Relaxed structures from a DFT study of C on Se's site beside a vacancy of Se in the same plane in free-standing monolayer 2H-MoSe2

They can include metastable forms and reference structures, such as a clean host or a free molecule. Learned potentials proposed many of the starting structures, and made any amorphous part.

A slab (CMo36Se70, charge -1, net moment 1 μB), relaxed in r2SCAN+rVV10:
107
Lattice="19.822 0 0 -9.911 17.1663 0 0 0 19" pbc="T T F"
Se -0.008 1.882 7.644
Se -1.668 4.774 7.762
Se 3.335 1.897 7.909
Se 16.518 1.901 7.884
Se 1.627 4.81 7.882
Se 14.868 4.787 7.933
Se -3.322 7.635 7.92
Se 0.008 7.621 7.925
Se -8.243 16.189 7.932
Se 8.242 16.196 7.94
Se 6.619 1.912 8.007
Se 9.915 1.914 8.03
Se 13.217 1.912 7.997
Se 4.939 4.78 8.005
Se 8.252 4.774 8.042
Se 11.56 4.774 8.023
Se 3.301 7.63 8.012
Se 6.599 7.629 8.048
Se 9.901 7.629 8.047
Se 13.203 7.632 8.009
Se -4.961 10.49 8.005
Se -1.647 10.504 7.984
Se 1.658 10.488 8.015
Se 4.953 10.485 8.046
Se 8.25 10.485 8.048
Se 11.555 10.487 8.032
Se -6.602 13.341 8.003
Se 3.307 13.348 8.034
Se 6.601 13.344 8.027
Se 9.905 13.342 8.007
Se -3.295 13.352 8.007
Se 0.01 13.356 8.019
Se -4.931 16.202 7.978
Se -1.638 16.215 8.017
Se 1.657 16.215 8.024
Se 4.95 16.207 7.994
Mo -1.527 2.875 9.414
Mo -0.003 0.104 9.51
Mo 1.548 2.825 9.453
Mo -3.21 5.706 9.501
Mo -0.115 5.661 9.493
Mo 3.299 0.006 9.591
Mo 16.542 0.032 9.601
Mo 4.926 2.856 9.629
Mo 14.927 2.886 9.588
Mo 3.24 5.702 9.631
Mo 13.245 5.722 9.649
Mo -1.655 8.55 9.589
Mo -4.94 8.565 9.641
Mo 1.628 8.555 9.645
Mo -8.261 14.318 9.636
Mo 8.265 14.33 9.65
Mo 6.604 0.001 9.658
Mo 9.919 0.004 9.681
Mo 13.234 0.012 9.662
Mo 8.254 2.86 9.685
Mo 11.583 2.867 9.673
Mo 6.582 5.714 9.691
Mo 9.915 5.719 9.697
Mo 4.935 8.571 9.696
Mo 8.251 8.58 9.708
Mo 11.568 8.581 9.689
Mo -6.603 11.444 9.673
Mo -3.3 11.436 9.655
Mo -0.001 11.435 9.663
Mo 3.295 11.437 9.692
Mo 6.603 11.449 9.701
Mo 9.909 11.451 9.688
Mo -4.954 14.308 9.654
Mo -1.648 14.305 9.671
Mo 1.656 14.309 9.683
Mo 4.963 14.32 9.679
C -0.041 1.962 10.361
Se 3.169 1.927 11.212
Se 16.701 2.027 11.18
Se 1.444 4.662 11.192
Se 15.019 4.775 11.233
Se -3.237 7.532 11.247
Se -0.071 7.497 11.232
Se -8.309 16.302 11.231
Se 8.312 16.321 11.248
Se 6.564 1.908 11.314
Se 9.925 1.914 11.334
Se 13.294 1.939 11.292
Se 4.877 4.743 11.306
Se 8.245 4.762 11.346
Se 11.608 4.769 11.331
Se 3.247 7.583 11.318
Se 13.25 7.615 11.318
Se -1.653 10.438 11.287
Se -4.937 10.466 11.313
Se 1.626 10.452 11.324
Se 11.572 10.498 11.34
Se -3.308 13.345 11.315
Se -0.003 13.341 11.328
Se -6.614 13.375 11.312
Se 3.31 13.359 11.34
Se 6.625 13.388 11.334
Se 9.918 13.392 11.315
Se -4.989 16.233 11.291
Se -1.659 16.216 11.325
Se 1.673 16.227 11.331
Se 5.006 16.263 11.304
Se 6.584 7.615 11.356
Se 9.919 7.625 11.354
Se 4.941 10.484 11.353
Se 8.26 10.5 11.356

A slab (CMo36Se70, charge -1, net moment 3 μB), relaxed in r2SCAN+rVV10:
107
Lattice="19.822 0 0 -9.911 17.1663 0 0 0 19" pbc="T T F"
Se 0 1.862 7.657
Se 1.688 4.782 7.842
Se 3.332 1.89 7.921
Se 16.504 1.883 7.893
Se -1.654 4.78 7.921
Se 14.824 4.766 7.915
Se -3.323 7.669 7.919
Se 0.011 7.695 7.891
Se -8.233 16.181 7.931
Se 8.236 16.19 7.939
Se 6.62 1.905 8.001
Se 9.912 1.908 8.023
Se 13.21 1.905 8
Se 4.963 4.768 7.986
Se 8.256 4.767 8.029
Se 11.548 4.768 8.015
Se 3.308 7.631 7.995
Se 6.605 7.626 8.028
Se 9.903 7.626 8.033
Se 13.203 7.63 8.009
Se -4.962 10.5 8.002
Se -1.651 10.512 7.991
Se 1.661 10.512 7.999
Se 4.956 10.488 8.028
Se 8.254 10.484 8.033
Se 11.558 10.487 8.023
Se -6.6 13.342 8.002
Se 6.601 13.342 8.015
Se 9.908 13.34 8
Se -3.295 13.355 8.007
Se 0.006 13.362 8.014
Se 3.305 13.353 8.024
Se -4.929 16.199 7.977
Se -1.64 16.214 8.016
Se 1.652 16.214 8.018
Se 4.943 16.201 7.988
Mo 0.006 0.081 9.513
Mo -1.532 2.785 9.453
Mo 1.55 2.824 9.47
Mo 0.046 5.741 9.459
Mo 16.482 5.726 9.509
Mo 16.529 0.015 9.604
Mo 4.936 2.855 9.624
Mo 14.91 2.879 9.598
Mo 3.268 5.686 9.609
Mo 13.228 5.707 9.647
Mo -4.943 8.581 9.64
Mo -1.651 8.567 9.602
Mo 1.633 8.583 9.625
Mo -8.261 14.315 9.635
Mo 8.264 14.321 9.643
Mo -6.607 17.162 9.596
Mo 6.605 -0.001 9.658
Mo 9.916 0.003 9.678
Mo 13.228 0.002 9.66
Mo 8.254 2.856 9.678
Mo 11.571 2.863 9.67
Mo 6.59 5.713 9.675
Mo 9.909 5.718 9.686
Mo 4.945 8.573 9.675
Mo 8.253 8.577 9.691
Mo 11.562 8.58 9.679
Mo -6.606 11.445 9.669
Mo -3.304 11.446 9.657
Mo 0.003 11.447 9.659
Mo 3.301 11.444 9.678
Mo 6.604 11.447 9.685
Mo 9.91 11.448 9.677
Mo -4.953 14.309 9.656
Mo -1.649 14.306 9.671
Mo 1.654 14.31 9.678
Mo 4.962 14.315 9.67
C -0.022 1.917 10.379
Se 3.179 1.922 11.21
Se 16.668 1.986 11.198
Se 1.501 4.683 11.202
Se -0.03 7.537 11.23
Se -3.265 7.554 11.248
Se -8.301 16.289 11.238
Se 8.309 16.301 11.245
Se 6.568 1.907 11.312
Se 9.918 1.911 11.333
Se 13.275 1.927 11.292
Se 4.894 4.746 11.296
Se 8.244 4.761 11.336
Se 11.588 4.766 11.327
Se 14.959 4.761 11.265
Se 3.256 7.585 11.286
Se 6.586 7.616 11.339
Se 9.914 7.625 11.343
Se 13.242 7.616 11.307
Se -4.945 10.476 11.315
Se -1.651 10.455 11.291
Se 1.638 10.465 11.314
Se 4.946 10.481 11.336
Se 8.259 10.496 11.341
Se 11.568 10.494 11.332
Se -0.001 13.345 11.328
Se -6.616 13.373 11.311
Se -3.308 13.35 11.32
Se 3.311 13.357 11.332
Se 6.624 13.379 11.324
Se 9.915 13.384 11.309
Se -4.984 16.23 11.296
Se -1.659 16.217 11.325
Se 1.668 16.223 11.33
Se 4.995 16.245 11.304

A slab (CMo36Se70, charge -2), relaxed in r2SCAN+rVV10:
107
Lattice="19.822 0 0 -9.911 17.1663 0 0 0 19" pbc="T T F"
Se 0.006 1.865 7.63
Se -1.667 4.739 7.802
Se 3.333 1.901 7.93
Se 16.511 1.901 7.898
Se 1.62 4.802 7.911
Se -3.318 7.627 7.947
Se 6.618 1.91 8.022
Se 9.914 1.912 8.044
Se 13.214 1.911 8.008
Se 4.943 4.779 8.015
Se 11.563 4.775 8.04
Se 14.872 4.792 7.961
Se 0.003 7.605 7.958
Se 3.297 7.63 8.027
Se 13.207 7.634 8.031
Se -4.957 10.489 8.028
Se -1.648 10.5 8.006
Se 1.653 10.483 8.035
Se -6.601 13.343 8.024
Se 3.305 13.347 8.05
Se 6.603 13.349 8.041
Se 9.907 13.342 8.025
Se -3.296 13.351 8.028
Se 0.008 13.353 8.038
Se -8.246 16.19 7.954
Se -4.935 16.203 7.998
Se -1.64 16.213 8.034
Se 1.655 16.213 8.039
Se 4.952 16.209 8.007
Se 8.253 16.202 7.955
Se 8.255 4.772 8.056
Se 6.598 7.631 8.062
Se 9.904 7.63 8.064
Se 4.951 10.487 8.061
Se 8.251 10.487 8.064
Se 11.56 10.489 8.051
Mo -1.471 2.819 9.44
Mo 0.004 0.129 9.53
Mo 1.538 2.814 9.472
Mo -3.198 5.712 9.531
Mo -0.132 5.655 9.532
Mo 3.298 0.006 9.611
Mo 16.543 0.028 9.61
Mo 4.934 2.86 9.645
Mo 14.903 2.897 9.607
Mo 3.256 5.704 9.645
Mo -1.657 8.553 9.616
Mo 6.604 0 9.675
Mo 9.917 0.002 9.696
Mo 13.232 0.011 9.675
Mo 8.254 2.857 9.699
Mo 11.581 2.863 9.687
Mo 6.584 5.714 9.702
Mo 9.916 5.718 9.712
Mo 13.243 5.727 9.669
Mo -4.935 8.565 9.665
Mo 1.625 8.551 9.667
Mo 4.933 8.573 9.71
Mo 8.251 8.581 9.722
Mo 11.569 8.584 9.707
Mo -6.6 11.445 9.694
Mo -3.299 11.437 9.677
Mo -0.003 11.435 9.683
Mo 3.293 11.437 9.707
Mo 6.603 11.452 9.714
Mo 9.91 11.451 9.705
Mo -8.261 14.313 9.658
Mo -4.954 14.31 9.675
Mo -1.649 14.304 9.689
Mo 1.655 14.307 9.699
Mo 4.961 14.321 9.692
Mo 8.269 14.328 9.666
C -0.031 1.972 10.435
Se 3.167 1.934 11.229
Se 16.691 2.028 11.174
Se 1.468 4.661 11.212
Se 6.565 1.908 11.33
Se 9.924 1.912 11.349
Se 13.287 1.936 11.308
Se 4.884 4.745 11.32
Se 11.606 4.766 11.346
Se 15.017 4.78 11.255
Se -3.231 7.532 11.281
Se -0.076 7.494 11.264
Se 3.248 7.581 11.334
Se 13.25 7.617 11.339
Se -1.652 10.44 11.31
Se -4.935 10.466 11.335
Se 1.626 10.45 11.342
Se -3.308 13.347 11.335
Se -0.002 13.341 11.345
Se -6.613 13.377 11.334
Se 6.625 13.392 11.347
Se 9.917 13.392 11.333
Se -4.992 16.237 11.31
Se -1.659 16.216 11.342
Se 1.673 16.226 11.345
Se -8.314 16.304 11.253
Se 5.01 16.265 11.316
Se 8.319 16.325 11.264
Se 8.246 4.761 11.358
Se 6.583 7.615 11.367
Se 9.918 7.626 11.369
Se 4.942 10.486 11.366
Se 8.259 10.501 11.37
Se 11.573 10.499 11.358
Se 3.31 13.36 11.354

A slab (CMo36Se70, charge -2, net moment 2 μB), relaxed in r2SCAN+rVV10:
107
Lattice="19.822 0 0 -9.911 17.1663 0 0 0 19" pbc="T T F"
Se -0.01 1.891 7.649
Se -1.66 4.798 7.783
Se 1.673 4.787 7.847
Se 3.333 1.894 7.917
Se 16.514 1.903 7.886
Se 14.835 4.767 7.909
Se -3.312 7.649 7.919
Se 0.007 7.662 7.903
Se -8.25 16.198 7.944
Se 8.246 16.205 7.948
Se 6.62 1.905 8.007
Se 9.91 1.907 8.029
Se 13.207 1.902 7.997
Se 4.958 4.772 7.995
Se 8.255 4.768 8.037
Se 11.551 4.766 8.019
Se 3.306 7.632 7.999
Se 6.604 7.628 8.04
Se 9.903 7.627 8.042
Se 13.205 7.628 8.006
Se -4.959 10.495 8.006
Se -1.649 10.51 7.988
Se 1.658 10.501 8.009
Se 4.955 10.49 8.041
Se 8.253 10.488 8.046
Se 11.558 10.489 8.033
Se -6.603 13.347 8.009
Se 9.905 13.347 8.011
Se -3.297 13.355 8.013
Se 0.006 13.359 8.022
Se 3.305 13.353 8.035
Se 6.603 13.35 8.028
Se -4.935 16.202 7.984
Se -1.642 16.213 8.022
Se 1.65 16.211 8.025
Se 4.947 16.208 7.994
Mo -1.539 2.884 9.419
Mo -0.007 0.127 9.522
Mo 1.546 2.82 9.461
Mo -0.023 5.677 9.452
Mo 16.536 5.673 9.483
Mo 3.301 0.006 9.599
Mo 16.534 0.034 9.602
Mo 4.935 2.856 9.628
Mo 14.911 2.878 9.589
Mo 3.26 5.693 9.613
Mo 13.237 5.708 9.643
Mo -4.941 8.568 9.634
Mo -1.648 8.564 9.594
Mo 1.633 8.566 9.629
Mo -8.263 14.32 9.642
Mo 6.603 -0.001 9.663
Mo 9.915 0.001 9.684
Mo 13.226 0.005 9.663
Mo 8.253 2.855 9.684
Mo 11.574 2.86 9.672
Mo 6.589 5.713 9.683
Mo 9.912 5.716 9.693
Mo 4.94 8.572 9.685
Mo 8.253 8.58 9.702
Mo 11.567 8.578 9.684
Mo -6.601 11.446 9.675
Mo -3.3 11.441 9.659
Mo -0.002 11.442 9.664
Mo 3.297 11.442 9.688
Mo 6.604 11.452 9.697
Mo 9.91 11.452 9.688
Mo -4.955 14.311 9.661
Mo -1.65 14.306 9.677
Mo 1.653 14.309 9.686
Mo 4.961 14.322 9.679
Mo 8.265 14.332 9.653
C -0.045 1.976 10.391
Se 3.173 1.931 11.215
Se 16.691 2.028 11.183
Se 1.474 4.665 11.192
Se 14.992 4.753 11.248
Se -3.247 7.515 11.225
Se -0.049 7.494 11.214
Se -8.314 16.307 11.238
Se 6.565 1.908 11.316
Se 9.921 1.911 11.336
Se 13.284 1.93 11.291
Se 4.885 4.745 11.299
Se 8.246 4.76 11.342
Se 11.602 4.765 11.327
Se 3.249 7.58 11.298
Se 6.585 7.615 11.347
Se 9.919 7.624 11.349
Se 13.253 7.609 11.308
Se -1.652 10.442 11.292
Se -4.937 10.463 11.313
Se 1.63 10.452 11.318
Se 4.942 10.482 11.345
Se 11.573 10.494 11.337
Se -3.309 13.346 11.322
Se -0.003 13.341 11.333
Se -6.616 13.375 11.317
Se 3.31 13.359 11.339
Se 6.624 13.389 11.333
Se 9.916 13.392 11.318
Se -4.99 16.234 11.299
Se -1.661 16.216 11.331
Se 1.669 16.224 11.335
Se 5.002 16.263 11.306
Se 8.309 16.327 11.252
Se 8.26 10.499 11.351

A slab (CMo36Se70, charge -2, net moment 2 μB), relaxed in HSE06:
107
Lattice="19.6876 0 0 -9.8438 17.05 0 0 0 19" pbc="T T F"
Se -0.006 1.872 7.66
Se -1.647 4.765 7.802
Se 3.314 1.879 7.922
Se 16.396 1.885 7.888
Se 14.731 4.732 7.913
Se 1.668 4.754 7.85
Se -3.289 7.609 7.922
Se 0.007 7.615 7.91
Se -8.19 16.087 7.946
Se 8.189 16.092 7.949
Se 6.576 1.892 8.013
Se 9.844 1.894 8.034
Se 13.118 1.889 8.004
Se 4.928 4.74 7.999
Se 8.201 4.735 8.042
Se 11.473 4.733 8.024
Se 3.285 7.58 8.005
Se 6.561 7.577 8.043
Se 9.837 7.575 8.046
Se 13.116 7.578 8.012
Se -4.925 10.429 8.01
Se -1.637 10.441 7.996
Se 1.647 10.432 8.014
Se 4.922 10.419 8.044
Se 8.198 10.417 8.048
Se 11.481 10.418 8.035
Se -6.558 13.258 8.014
Se -3.273 13.266 8.019
Se 0.007 13.27 8.028
Se 3.283 13.262 8.039
Se 6.559 13.259 8.03
Se 9.839 13.255 8.013
Se -4.899 16.092 7.99
Se -1.63 16.103 8.028
Se 1.639 16.101 8.03
Se 4.912 16.096 7.998
Mo -1.529 2.846 9.415
Mo -0.006 0.118 9.515
Mo 1.539 2.8 9.459
Mo -0.009 5.641 9.453
Mo 16.412 5.65 9.482
Mo 3.28 0.004 9.597
Mo 16.421 0.029 9.597
Mo 4.903 2.838 9.626
Mo 14.812 2.856 9.59
Mo 3.244 5.654 9.612
Mo 13.146 5.67 9.641
Mo -4.909 8.516 9.632
Mo -1.638 8.511 9.596
Mo 1.624 8.512 9.627
Mo -8.209 14.222 9.639
Mo 8.211 14.233 9.648
Mo 6.559 -0.001 9.662
Mo 9.848 0.001 9.682
Mo 13.136 0.003 9.661
Mo 8.199 2.837 9.682
Mo 11.495 2.842 9.671
Mo 6.547 5.675 9.68
Mo 9.846 5.678 9.69
Mo 4.91 8.514 9.681
Mo 8.198 8.522 9.697
Mo 11.488 8.521 9.68
Mo -6.558 11.37 9.671
Mo -3.278 11.366 9.658
Mo 0 11.366 9.663
Mo 3.276 11.365 9.685
Mo 6.561 11.373 9.692
Mo 9.844 11.374 9.683
Mo -4.92 14.215 9.659
Mo -1.638 14.21 9.676
Mo 1.643 14.212 9.684
Mo 4.929 14.223 9.675
C -0.046 1.961 10.39
Se 3.153 1.917 11.206
Se 16.574 2.002 11.176
Se 1.477 4.632 11.187
Se 14.886 4.722 11.241
Se -0.043 7.448 11.207
Se -3.231 7.475 11.22
Se -8.257 16.195 11.228
Se 8.253 16.214 11.239
Se 6.521 1.896 11.307
Se 9.854 1.898 11.328
Se 13.193 1.916 11.282
Se 4.856 4.715 11.29
Se 8.191 4.729 11.332
Se 11.523 4.734 11.318
Se 3.23 7.529 11.287
Se 6.542 7.565 11.337
Se 9.853 7.573 11.338
Se 13.162 7.559 11.298
Se -4.906 10.396 11.304
Se -1.64 10.376 11.285
Se 1.622 10.383 11.309
Se 4.911 10.411 11.334
Se 8.205 10.428 11.34
Se 11.494 10.423 11.326
Se -6.573 13.286 11.306
Se -3.287 13.258 11.314
Se -0.001 13.252 11.324
Se 3.29 13.269 11.329
Se 6.582 13.298 11.321
Se 9.849 13.3 11.307
Se -4.956 16.125 11.29
Se -1.649 16.107 11.322
Se 1.658 16.114 11.326
Se 4.969 16.15 11.295

A slab (CMo36Se70, charge -2), relaxed in HSE06:
107
Lattice="19.6876 0 0 -9.8438 17.05 0 0 0 19" pbc="T T F"
Se 0.008 1.85 7.644
Se -1.653 4.706 7.813
Se 3.314 1.885 7.928
Se 16.396 1.888 7.905
Se 1.611 4.774 7.909
Se -3.296 7.578 7.947
Se 6.574 1.898 8.022
Se 9.845 1.899 8.044
Se 13.122 1.898 8.01
Se 4.912 4.749 8.014
Se 11.483 4.743 8.041
Se 14.767 4.757 7.963
Se 0.005 7.556 7.957
Se 3.276 7.58 8.027
Se 13.117 7.583 8.033
Se -4.924 10.418 8.029
Se -1.637 10.431 8.007
Se 1.643 10.412 8.035
Se -6.557 13.253 8.025
Se -3.274 13.261 8.028
Se 0.008 13.263 8.038
Se 6.56 13.26 8.043
Se 9.841 13.252 8.026
Se -8.188 16.08 7.954
Se -4.9 16.092 7.997
Se -1.629 16.104 8.035
Se 1.643 16.103 8.04
Se 4.916 16.099 8.008
Se 8.194 16.094 7.956
Se 8.2 4.742 8.056
Se 6.555 7.581 8.062
Se 9.837 7.58 8.065
Se 4.919 10.418 8.061
Se 8.196 10.417 8.064
Se 11.481 10.419 8.052
Se 3.282 13.256 8.05
Mo -1.457 2.793 9.443
Mo 0.005 0.121 9.522
Mo 1.537 2.801 9.463
Mo -0.122 5.623 9.525
Mo -3.184 5.678 9.526
Mo 3.278 0.005 9.603
Mo 16.428 0.024 9.605
Mo 4.9 2.843 9.637
Mo 14.794 2.877 9.604
Mo 3.237 5.667 9.637
Mo -1.644 8.496 9.61
Mo 6.559 0.001 9.668
Mo 9.849 0.003 9.689
Mo 13.14 0.01 9.669
Mo 8.198 2.839 9.692
Mo 11.499 2.844 9.681
Mo 6.541 5.677 9.695
Mo 9.848 5.681 9.705
Mo 13.151 5.689 9.663
Mo -4.902 8.508 9.659
Mo 1.615 8.494 9.66
Mo 4.902 8.517 9.702
Mo 8.196 8.524 9.715
Mo 11.49 8.527 9.701
Mo -6.556 11.368 9.687
Mo -3.277 11.361 9.67
Mo -0.002 11.358 9.676
Mo 3.272 11.36 9.7
Mo 6.559 11.375 9.707
Mo 9.843 11.374 9.698
Mo -8.206 14.218 9.652
Mo -4.92 14.213 9.668
Mo -1.638 14.208 9.683
Mo 1.643 14.211 9.693
Mo 4.927 14.223 9.685
Mo 8.216 14.233 9.66
C -0.03 1.965 10.427
Se 3.147 1.921 11.213
Se 16.569 2.006 11.164
Se 1.465 4.63 11.197
Se 14.909 4.749 11.244
Se -8.256 16.195 11.239
Se 6.519 1.897 11.315
Se 9.854 1.9 11.335
Se 13.191 1.922 11.297
Se 4.852 4.714 11.306
Se 8.19 4.73 11.344
Se 11.525 4.735 11.333
Se -0.074 7.446 11.251
Se -3.209 7.485 11.269
Se 3.229 7.53 11.319
Se 13.159 7.566 11.326
Se -4.902 10.396 11.321
Se -1.641 10.371 11.296
Se 1.616 10.38 11.328
Se 11.494 10.429 11.345
Se -6.569 13.287 11.319
Se -3.285 13.257 11.321
Se -0.002 13.251 11.332
Se 3.287 13.269 11.34
Se 6.582 13.303 11.332
Se 9.85 13.301 11.32
Se -4.957 16.127 11.296
Se -1.649 16.107 11.328
Se 1.66 16.116 11.332
Se 4.973 16.152 11.303
Se 8.263 16.216 11.251
Se 6.54 7.565 11.353
Se 9.851 7.575 11.355
Se 4.909 10.416 11.352
Se 8.203 10.431 11.356

A slab (CMo36Se70), relaxed in HSE06:
107
Lattice="19.6876 0 0 -9.8438 17.05 0 0 0 19" pbc="T T F"
Se -0.021 1.876 7.683
Se -1.668 4.781 7.703
Se 16.41 1.899 7.84
Se 1.622 4.792 7.843
Se 3.326 1.885 7.877
Se 14.758 4.766 7.892
Se -3.308 7.583 7.883
Se 0.014 7.582 7.88
Se -1.636 10.435 7.947
Se -8.172 16.063 7.894
Se -4.892 16.091 7.948
Se 8.174 16.066 7.903
Se 6.581 1.901 7.979
Se 9.851 1.905 8.001
Se 13.13 1.905 7.967
Se 4.907 4.748 7.982
Se 8.195 4.744 8.014
Se 11.477 4.745 7.993
Se 3.284 7.58 7.981
Se 6.555 7.575 8.019
Se 9.831 7.576 8.017
Se 13.107 7.581 7.976
Se -4.928 10.418 7.968
Se 1.651 10.421 7.98
Se 4.921 10.41 8.016
Se 8.193 10.409 8.017
Se 11.474 10.413 7.999
Se -6.552 13.241 7.969
Se 6.552 13.243 7.995
Se 9.837 13.245 7.977
Se -3.269 13.261 7.972
Se 0.014 13.268 7.986
Se 3.288 13.259 8.002
Se -1.622 16.108 7.986
Se 1.65 16.109 7.992
Se 4.92 16.101 7.966
Mo 1.571 2.826 9.419
Mo -1.602 2.925 9.36
Mo -0.112 5.634 9.437
Mo -3.204 5.651 9.45
Mo -0.009 0.034 9.468
Mo 14.846 2.871 9.545
Mo -1.644 8.487 9.54
Mo 3.277 0.006 9.553
Mo 6.565 0.002 9.621
Mo 9.856 0.006 9.643
Mo 13.15 0.017 9.625
Mo 16.438 0.047 9.563
Mo 4.895 2.833 9.595
Mo 11.509 2.854 9.638
Mo 3.208 5.667 9.596
Mo 13.154 5.684 9.612
Mo -4.911 8.506 9.599
Mo 1.62 8.5 9.603
Mo -6.558 11.36 9.633
Mo -3.278 11.356 9.612
Mo 0.001 11.357 9.62
Mo 9.841 11.369 9.65
Mo -8.197 14.216 9.595
Mo -4.918 14.206 9.614
Mo -1.635 14.208 9.631
Mo 1.649 14.214 9.644
Mo 4.934 14.223 9.641
Mo 8.2 14.228 9.611
Mo 8.201 2.844 9.65
Mo 6.537 5.678 9.658
Mo 9.847 5.682 9.662
Mo 4.903 8.511 9.661
Mo 8.194 8.521 9.673
Mo 11.486 8.521 9.651
Mo 3.276 11.36 9.653
Mo 6.559 11.366 9.665
C -0.05 1.921 10.169
Se 1.417 4.642 11.145
Se 3.158 1.91 11.173
Se 13.216 1.934 11.244
Se 16.601 2.028 11.159
Se 14.917 4.742 11.19
Se -3.219 7.473 11.184
Se -0.072 7.45 11.176
Se -1.642 10.361 11.235
Se -4.95 16.119 11.244
Se -8.241 16.173 11.187
Se 8.244 16.196 11.205
Se 6.526 1.894 11.272
Se 9.863 1.903 11.292
Se 4.841 4.712 11.264
Se 8.19 4.731 11.306
Se 11.529 4.739 11.29
Se 3.223 7.536 11.276
Se 6.54 7.564 11.317
Se 9.851 7.575 11.313
Se 13.158 7.565 11.275
Se -4.903 10.391 11.265
Se 1.615 10.383 11.276
Se 4.907 10.412 11.31
Se 8.204 10.427 11.315
Se 11.494 10.424 11.296
Se 0 13.25 11.28
Se -6.565 13.276 11.265
Se -3.283 13.251 11.268
Se 3.29 13.27 11.295
Se 6.577 13.291 11.292
Se 9.85 13.297 11.268
Se -1.643 16.105 11.281
Se 1.667 16.12 11.286
Se 4.976 16.158 11.257

A slab (CMo36Se70, charge -1, net moment 1 μB), relaxed in HSE06:
107
Lattice="19.6876 0 0 -9.8438 17.05 0 0 0 19" pbc="T T F"
Se -0.009 1.868 7.658
Se -1.656 4.744 7.773
Se 3.315 1.883 7.908
Se 16.402 1.887 7.889
Se 1.616 4.784 7.881
Se 14.764 4.752 7.935
Se -3.3 7.588 7.92
Se 0.009 7.571 7.928
Se -8.187 16.08 7.934
Se 8.184 16.088 7.942
Se 6.573 1.901 8.007
Se 9.846 1.902 8.03
Se 13.125 1.899 7.999
Se 4.907 4.75 8.005
Se 8.196 4.743 8.041
Se 11.48 4.743 8.023
Se 3.28 7.581 8.012
Se 6.555 7.579 8.047
Se 9.834 7.579 8.047
Se 13.113 7.582 8.01
Se -4.927 10.421 8.006
Se -1.636 10.435 7.986
Se 1.647 10.419 8.016
Se 4.92 10.416 8.046
Se 8.194 10.415 8.047
Se 11.477 10.418 8.032
Se -6.558 13.252 8.004
Se -3.273 13.263 8.008
Se 0.009 13.267 8.021
Se 3.283 13.258 8.035
Se 6.557 13.255 8.028
Se 9.837 13.252 8.008
Se -4.898 16.093 7.979
Se -1.628 16.106 8.018
Se 1.644 16.105 8.025
Se 4.914 16.098 7.996
Mo 1.543 2.811 9.444
Mo -1.518 2.854 9.415
Mo -0.003 0.099 9.506
Mo -0.106 5.624 9.489
Mo -3.195 5.676 9.495
Mo 3.276 0.006 9.585
Mo 16.428 0.03 9.596
Mo 4.892 2.839 9.622
Mo 14.821 2.865 9.586
Mo 3.22 5.665 9.624
Mo 13.153 5.685 9.642
Mo -4.907 8.509 9.635
Mo -1.643 8.494 9.585
Mo 1.618 8.499 9.64
Mo -3.279 11.36 9.649
Mo -8.207 14.222 9.63
Mo -4.921 14.213 9.648
Mo 8.21 14.235 9.644
Mo 6.559 0.002 9.651
Mo 9.85 0.005 9.675
Mo 13.142 0.012 9.657
Mo 8.197 2.843 9.678
Mo 11.502 2.849 9.667
Mo 6.538 5.678 9.683
Mo 9.847 5.682 9.689
Mo 4.903 8.514 9.689
Mo 8.195 8.524 9.7
Mo 11.488 8.525 9.681
Mo -6.559 11.367 9.666
Mo -0.001 11.359 9.657
Mo 3.273 11.361 9.685
Mo 6.559 11.372 9.693
Mo 9.842 11.374 9.681
Mo -1.638 14.209 9.665
Mo 1.644 14.213 9.678
Mo 4.928 14.223 9.672
C -0.044 1.956 10.354
Se 3.147 1.916 11.197
Se 16.578 2.006 11.17
Se 1.442 4.631 11.181
Se 14.912 4.744 11.222
Se -0.069 7.448 11.219
Se -3.216 7.486 11.237
Se -8.251 16.191 11.22
Se 8.255 16.211 11.237
Se 6.518 1.897 11.299
Se 9.855 1.902 11.321
Se 13.199 1.926 11.28
Se 4.845 4.713 11.291
Se 8.188 4.732 11.331
Se 11.527 4.739 11.317
Se 3.227 7.534 11.304
Se 6.54 7.565 11.341
Se 9.851 7.576 11.34
Se 13.159 7.565 11.305
Se -4.905 10.396 11.299
Se -1.642 10.369 11.275
Se 1.615 10.383 11.311
Se 4.909 10.415 11.339
Se 8.204 10.43 11.342
Se 11.493 10.427 11.326
Se -6.571 13.285 11.298
Se -3.287 13.256 11.302
Se -0.003 13.252 11.315
Se 3.287 13.269 11.326
Se 6.581 13.299 11.32
Se 9.85 13.302 11.303
Se -4.956 16.125 11.277
Se -1.649 16.108 11.312
Se 1.66 16.118 11.319
Se 4.969 16.151 11.292
